{"formula": "Al₂Cu", "sg": "I4/mcm", "case": "isolated [100] nanowire with a diameter of 1 nm, made, Al₂₂Cu₁₁ per period, 33 atoms in total", "xc": "RPBE on rescaled r2SCAN geometries", "remark": "partly reconstructed from the ideal cut", "DOS at EF [states/(eV atom)]": 0.336}